Simulation summary

With rVV10, we obtain for Zr₃S₂Te₄ [No. 156] a lowest zone-centre optic mode frequency (negative when imaginary) of 19.34 cm⁻¹.